Calculated properties

Cl occupying the oxygen site in amorphous 4:2:3 In-Ga-Zn oxide, O site originally coordinated by Zn (2.08 Å) and three In (2.11, 2.18 and 2.21 Å)
functional: HSE06 (relaxed in HSE06)
remark: a learned potential made the glass; not checked against measurements; one site in one model
Fermi level, counted upwards from the conduction band minimum, at which the ion takes two electrons and parts into a neutral O vacancy and a distant ion (charge +1): 0.47 eV

unsupported 5-cation-layer HfO2 (111) slab cleaved from the cubic Fm-3m phase, 1 HF(ads) per side per cell, cell area 44 Å²
functional: r2SCAN+rVV10
remark: not checked against measurements; the film left that phase as it relaxed, and what it became depends on the search
surface relaxation of the metal-layer spacing d_1,2 compared with the bulk crystal (first layer outermost, mean of both surfaces): 1.4 %
surface relaxation of the metal-layer spacing d_2,3 compared with the bulk crystal (first layer outermost, mean of both surfaces): 1.7 %

bulk InAs (F-43m) in which 1.56% of the indium sites are occupied by gallium (impurity density 2.8×10²⁰ cm⁻³), periodic impurity array (q = 0), undoped r2SCAN+rVV10 latt. params., w/o SOC
functional: LAK on r2SCAN geometries
remark: not checked against measurements
rms electron–defect scattering matrix element of the dopant multiplied by supercell volume Ω, for q = 0.45 Å⁻¹ at 1.25 eV from the conduction band edge: 68 eV Å³

Ni2Al3 (space group P-3m1, #164), suspended (11-20)-oriented film, 0.8 nm in thickness,, 4-layer slab at 300 K, current in the [1-100] direction
functional: PBEsol on rescaled r2SCAN geometries
remark: not checked against measurements
ballistic conductance normalised to width: 7.16 G₀/nm
conductance per unit cross-section in the ballistic limit: 0.693 ×10¹⁵ S/m²
ratio of ballistic conductance per cross-sectional area to that of the bulk: 1.15
σ/σ_bulk in the constant relaxation time approximation with τ = τ_bulk: 0.766

a-SiO2 surface, OH coverage 4.1 nm⁻², reaction O-H* + O-SiHMe2* → (O)2SiMe2* + H2 (later ligand exchange; following O-H* + SiH2Me2 → O-SiHMe2* + H2; the grafted Si is bonded to one O of the surface), cell cross-section 1.45 nm² parallel to the surface
functional: transition-state theory on RPBE//r2SCAN+rVV10
remark: r2SCAN+rVV10 missed its lab check on barriers; one patch of a glass that a learned potential made
log₁₀ of the first-order rate constant for barrier crossing at 100 °C, in s⁻¹: -10.7
log₁₀ of the first-order rate constant for barrier crossing at 200 °C, in s⁻¹: -6.1
log₁₀ of the first-order rate constant for barrier crossing at 300 °C, in s⁻¹: -3.1
log₁₀ of the first-order rate constant for barrier crossing at 400 °C, in s⁻¹: -1.0

amorphous In-Zn oxide (In:Zn = 2:1), O atom (bonded to 2 In and 2 Zn at 1.97 to 2.23 Å), defect-free, quenched sample 7
functional: DFT (r2SCAN)
remark: such values missed their lab check; a learned potential made the glass
C_Q(¹⁷O): 2.38 MHz
quadrupolar asymmetry: 0.47

normal spinel MgAl2O4, Sr substituting for Mg (Sr_Mg)
functional: DD-RSH-CAM
most positive thermodynamically stable charge state: 2 e
minimum stable charge state: 0.00 e

amorphous GaZnO_x (Ga/Zn = 1/1), O atom (bonded to 3 Ga and 1 Zn; to 2 Ga and 1 Zn without the defect; 3.58 Å from the defect) at an O vacancy (charge +2; the missing O was bonded to 2 Ga and 2 Zn; nearest metals Ga at 1.9 Å, Zn at 2.2 Å, Zn at 2.3 Å, Ga at 3.3 Å and Zn at 3.6 Å)
functional: DFT (r2SCAN)
remark: such values missed their lab check; a learned potential made the glass; includes a lasting rearrangement of the glass
C_Q(¹⁷O): -0.96 MHz
quadrupolar asymmetry: 0.80

Rh (space group Fm-3m, #225), nickel on a rhodium site at a coherent twin boundary (CTB) on (111)
functional: RPBE on r2SCAN geometries
remark: not checked against measurements; this method finds another magnetic state
E_seg at the near-fault site favoured by r2SCAN but not by this method, negative for binding: -0.017 eV

elementary step cyclo[CH2CH2CH2CH2CHCH]* → cyclo[CH2CH2CH2CHCHCH]* + H* on C54-type TiSi2(131) with mixed Si/Ti termination (lattice setting a < b < c)
functional: optB88-vdW//rev-vdW-DF2
remark: not checked against measurements
energy change of the surface reaction, each species adsorbed on its own: 0.08 eV

Ru(EtCp)2 adsorbed on Ru(10-15) precovered with 5.9 NH per nm², 1.69 nm² of surface per periodic cell
functional: r2SCAN+rVV10//rev-vdW-DF2
remark: the same calculation in rev-vdW-DF2 missed its lab check on clean surfaces; the layer rearranges into a higher form than its reference, and a lower one may exist; an adsorbate's ring lies on the surface, and has nearly left its metal; an adsorbed state may be short-lived; the search may have missed a lower arrangement of the layer
energy of adsorption (negative = exothermic): -1.69 eV
change in adsorption energy relative to the clean surface (positive = weaker binding): 1.95 eV

Si(110) slab with H atoms on the remaining surface sites, band of the Ge-H stretch of GeH3 bonded to Ge (mixed with the Si-H stretch of SiH bonded to three Si; 2 modes per cell) at the reacting site after the step Ge2H6(g) → GeH3* + GeH3* (at two bonded surface atoms (bare Ge and bare Ge)), cell covering 1.3 square nanometres
functional: DFT-PBEsol
remark: the product may have lower forms
⟨d⟩ of the stretching bonds: 1.533 Å

bare MgO(100), one impact of a neutral 25 eV Ar atom, incident along the normal, on a line that passes 0.62 Å from O at the top and 1.48 Å from Mg at the top, slab at 0 K
functional: r2SCAN molecular dynamics
remark: not checked against measurements; one trajectory, not a mean
number of slab bonds that remain broken: 0.00

PtAl (space group P213), free-standing 0.73 nm thick (100) film, 6 atomic layers, both faces Al/Pt-terminated and cut 0.92 Å above the next Al/Pt layer, with 4.2 Cl atoms/nm² adsorbed in an ordered layer on the top face
functional: PBEsol + non-self-consistent spin-orbit coupling on rescaled r2SCAN geometries
DOS(EF) normalised by the number of atoms in the conductor: 0.259 states/(eV atom)

tetragonal (P42/nmc) Hf0.5Zr0.5O2 co-doped with 9.38 at.% Ga and 9.38 at.% V (cation basis), cell and ions relaxed to zero stress, single Hf13Zr13Ga3V3O64 SQS cell
functional: r2SCAN+rVV10
remark: the tetragonal cell is distorted, and is tetragonal only on average
mean net Bader charge of O: -1.30 e

HfZrO4 (space group Pc, #7), Sr substituting for Hf complexed with W substituting for Hf (Sr_Hf–W_Hf), ordered alloy, lowest-energy configuration for each charge state
functional: DFT (r2SCAN)
remark: the supercell may bias an open shell's anisotropy; not checked against measurements
lowest principal value of the force dipole tensor at defect charge q = -1, Fermi level at the top of the valence band (positive when it dilates the crystal): 9.9 eV
middle principal elastic dipole moment at charge -1, Fermi level at VBM (sign convention: positive expands the crystal): 14.3 eV
largest elastic dipole eigenvalue at charge -1, Fermi energy at the valence-band maximum (positive if the lattice expands): 19.0 eV